B2H6 adsorption on chlorinated monoclinic HfO2(-111) bearing 2.3 μ1-Cl and 6.9 μ2-Cl per nm² (coverage 0.76 per nm², intact) was studied in r²SCAN+rVV10, where its minimum non-bonding separation of adsorbate H from surface Cl equals 2.90 Å and its largest B-H bond length change upon adsorption equals 0.003 Å.